First-principles data

compound, symmetry, method, result
Tl2RuBr2Cl4, C2/m, r2SCAN+rVV10, nearest neighbours (Ru–Cl) 2.32 Å; nearest neighbours (Ru–Br) 2.50 Å; nearest neighbours (Tl–Cl) 3.30 Å
Ca7H12At2, P-6, DFT (r2SCAN), nearest neighbours (Ca–H) 2.22 Å; nearest neighbours (H–At) 3.21 Å; nearest neighbours (Ca–At) 3.22 Å
Mg4HfZn5, P4/mmm, DFT (r2SCAN), nearest neighbours (Mg–Zn) 2.80 Å; nearest neighbours (Hf–Zn) 2.86 Å
Mg6In5Sn, Cmmm, DFT (r2SCAN), nearest neighbours (Mg–In) 3.15 Å; nearest neighbours (Mg–Sn) 3.16 Å
RbSc2Br6, C2/m, r2SCAN+rVV10, nearest neighbours (Sc–Br) 2.66 Å; nearest neighbours (Rb–Br) 3.35 Å
KAuUTe3, Cmcm, r2SCAN+rVV10, nearest neighbours (Au–Te) 2.73 Å; nearest neighbours (U–Te) 3.07 Å; nearest neighbours (K–Te) 3.54 Å
Ti2Co, I4/mmm, DFT (r2SCAN), nearest neighbours (Ti–Co) 2.59 Å
YScBiSe, R3m, r2SCAN+rVV10, nearest neighbours (Sc–Se) 2.76 Å; nearest neighbours (Y–Se) 2.95 Å; nearest neighbours (Sc–Bi) 2.97 Å
Rb3K2AuSb2, R-3m, r2SCAN+rVV10, nearest neighbours (Au–Sb) 2.65 Å; nearest neighbours (K–Sb) 3.55 Å; nearest neighbours (Rb–Au) 3.58 Å; nearest neighbours (Rb–K) 3.75 Å
Li3PaPu2S6, C2/m, DFT (r2SCAN), nearest neighbours (Li–S) 2.72 Å; nearest neighbours (Pa–S) 2.74 Å; nearest neighbours (Pu–S) 2.81 Å
SrZnOSe, Cmc21, DFT (r2SCAN), nearest neighbours (Zn–O) 1.93 Å; nearest neighbours (Sr–O) 2.43 Å; nearest neighbours (Zn–Se) 2.52 Å
ScRh6Ir, P4/mmm, DFT (r2SCAN), nearest neighbours (Rh–Rh) 2.64 Å; nearest neighbours (Rh–Ir) 2.69 Å; nearest neighbours (Sc–Rh) 2.72 Å
Sm(NH2SO3)3·H2O, P-1, r2SCAN+rVV10, nearest neighbours (H–O) 0.98 Å; nearest neighbours (N–H) 1.02 Å; nearest neighbours (S–O) 1.44 Å; nearest neighbours (Sm–O) 2.34 Å
ZrCu4Zn5, P4/mmm, DFT (r2SCAN), nearest neighbours (Cu–Zn) 2.53 Å; nearest neighbours (Zr–Zn) 2.91 Å
CuMoO4, P-1, r2SCAN+U, nearest neighbours (Mo–O) 1.73 Å; nearest neighbours (Cu–O) 1.93 Å
Rb2PaSi3O9, P63/m, DFT (r2SCAN), nearest neighbours (Si–O) 1.61 Å; nearest neighbours (Pa–O) 2.27 Å; nearest neighbours (Rb–O) 2.97 Å
SrAs3, C2/m, r2SCAN+rVV10, nearest neighbours (As–As) 2.42 Å; nearest neighbours (Sr–As) 3.11 Å
Sr2Pd4AuAs3, P-4m2, DFT (r2SCAN), nearest neighbours (Pd–As) 2.43 Å; nearest neighbours (Pd–Au) 2.63 Å; nearest neighbours (Sr–Au) 3.36 Å
CeCm4O10, I4/mmm, DFT (r2SCAN), nearest neighbours (Cm–O) 2.34 Å; nearest neighbours (Ce–O) 2.35 Å
BaZn13, Fm-3c, DFT (r2SCAN), nearest neighbours (Zn–Zn) 2.57 Å; nearest neighbours (Ba–Zn) 3.55 Å
Ba7Ti(BO3)6, R-3, DFT (r2SCAN), nearest neighbours (B–O) 1.37 Å; nearest neighbours (Ti–O) 1.97 Å; nearest neighbours (Ba–O) 2.61 Å
Ba2MnSi2O7, P42/mnm, r2SCAN+U, nearest neighbours (Si–O) 1.60 Å; nearest neighbours (Mn–O) 2.06 Å; nearest neighbours (Ba–O) 2.62 Å
MnIr5Zn2B2, P4/mbm, DFT (r2SCAN), nearest neighbours (Ir–B) 2.14 Å; nearest neighbours (Mn–Ir) 2.56 Å; nearest neighbours (Zn–B) 2.62 Å
Sr6BiSe4, Cmcm, r2SCAN+rVV10, nearest neighbours (Sr–Se) 3.05 Å; nearest neighbours (Sr–Bi) 3.35 Å
YRh2Al2, P4/nmm, DFT (r2SCAN), nearest neighbours (Rh–Al) 2.43 Å; nearest neighbours (Y–Rh) 3.16 Å
LaPuN3, P-1, DFT (r2SCAN), nearest neighbours (Pu–N) 1.92 Å; nearest neighbours (La–N) 2.50 Å
RhPt2, Cmcm, DFT (r2SCAN), nearest neighbours (Pt–Pt) 2.71 Å; nearest neighbours (Rh–Pt) 2.73 Å
LaAuIn6, P4/mmm, DFT (r2SCAN), nearest neighbours (In–In) 2.69 Å; nearest neighbours (Au–In) 2.87 Å; nearest neighbours (La–In) 3.72 Å
C11H18Cl3N3O3, Pc, r2SCAN+rVV10, nearest neighbours (H–N) 1.01 Å; nearest neighbours (C–H) 1.08 Å; nearest neighbours (C–O) 1.23 Å; nearest neighbours (C–C) 1.51 Å; nearest neighbours (C–Cl) 1.79 Å
C8H15N3S, P-1, r2SCAN+rVV10, nearest neighbours (H–N) 1.01 Å; nearest neighbours (C–H) 1.09 Å; nearest neighbours (C–N) 1.28 Å; nearest neighbours (C–S) 1.70 Å
Ca2Au6Zn9, P6/mmm, DFT (r2SCAN), nearest neighbours (Au–Zn) 2.61 Å; nearest neighbours (Zn–Zn) 2.69 Å; nearest neighbours (Ca–Au) 3.10 Å
ZrNiAg, P4/nmm, DFT (r2SCAN), nearest neighbours (Zr–Ni) 2.56 Å; nearest neighbours (Ag–Ag) 2.82 Å